First-principles data

compound & space group & case & functional & remark & static dielectric constant & observed \\
\hline
AlGaNP & #9 & - & DFT-PBEsol & - & 12.5 & - \\
SnZn2S4 & #82 & at the lattice parameters of Zn2SnSe4 & DFT-r2SCAN & - & 9.6 & - \\
Ba3V2O8 & R-3m & -1% biaxial strain in the (0001) plane & DFT-r2SCAN & - & 17.5 & unstrained Ba3V2O8 (R-3m): static permittivity = 11 (ceramic, at microwave frequency) \\
AuNa4IBrCl & #10 & uniaxial strain ∥ [001]: -0.8% & DFT-r2SCAN & - & 7.1 & - \\
GeC & #136 & - & r2SCAN+D3(BJ) & - & 10.3 & - \\
ZnSiPSb & #9 & (001) plane strained biaxially by +0.75% & DFT-r2SCAN & doubtful & 13.7 & - \\
NaAsS2 & Cc & - & DFT (LDA) & doubtful & 10.9 & - \\
InSc3Zn2O8 & #166 & - & DFT-PBEsol & - & 15.4 & - \\
Ti3Sr4O10 & #139 & (001) plane strained biaxially by -1% & DFT-r2SCAN & - & 108.7 & unstrained Ti3Sr4O10 (I4/mmm): static permittivity = 76.1 (ceramic, at 2.2 GHz) \\
CsHF & #12 & external pressure of 4.5 GPa & DFT-r2SCAN & - & 5.3 & - \\
InAgCl3Br & #1 & - & DFT-r2SCAN & - & 5.6 & - \\
IrLiRb2Br6 & #164 & - & DFT-r2SCAN & - & 7.6 & - \\
AgCuY2Se4 & #8 & - & DFT-r2SCAN & - & 14.6 & - \\
BiScAs2O8 & #30 & - & DFT-r2SCAN & - & 28.5 & - \\
Ga4Se3S5 & P1 & +2.4% biaxial strain in the (001) plane & DFT-r2SCAN & - & 9.4 & - \\
Sc7YSr4O16 & #6 & external pressure of 2 GPa & DFT-PBEsol & - & 19.5 & - \\
Ga2CS & #122 & biaxially strained by -3.6% in the (100) plane, cell otherwise fixed & DFT-r2SCAN & - & 11.3 & - \\
CaIn2PbBr6 & R3 & - & DFT-r2SCAN & - & 17.8 & - \\
α-cristobalite GaPO4 & - & - & r2SCAN+D3(BJ)-ATM & - & 4.8 & GaPO4 (low-temperature form, point group 32, P3121): static permittivity = 6.1 (single crystal, along a, 298 K, unclamped, at 1 kHz) \\
Al2InP2As & #119 & - & SG4 & - & 11.9 & - \\
SrClBr & #166 & (11-20) plane strained biaxially by -1% & DFT-r2SCAN & - & 7.6 & - \\
defect stannite ZnIn2Se4 & I-42m & - & DFT-PBEsol & doubtful & 11.8 & - \\
tetragonal scheelite NbLuO4 & - & (001) plane strained biaxially by -0.5% & DFT-r2SCAN & - & 20.7 & unstrained NbLuO4 (C2/c): static permittivity = 17.4 (ceramic, microwave frequency (GHz)) \\
Be2C3 & #58 & uniaxial strain ∥ [010]: +2.4% & DFT-PBEsol & - & 13.6 & - \\
double perovskite Ba2ScTaO6 & Fm-3m & - & DFT-PBEsol & - & 43.2 & - \\
Al2AuLiS4 & #82 & - & DFT-PBEsol & - & 8.8 & - \\
ordered Sc0.5Al0.25Ga0.25N & #12 & - & DFT-r2SCAN & - & 35.6 & - \\
NaYO2 & #12 & - & DFT-r2SCAN & - & 13.5 & - \\
Nb2Sr2O7 & #12 & - & DFT-PBEsol & - & 11.6 & Nb2Sr2O7 (Cmc21): static permittivity = 48 (at 10 kHz) \\
KZrPO5 & C2/c & - & DFT-r2SCAN & - & 22.5 & - \\
pyrite-type SiN2 & - & uniaxial strain ∥ [110]: +0.5% & DFT-PBEsol & - & 11.2 & - \\
LiNa2N9 & #12 & - & DFT-PBEsol & - & 7.8 & - \\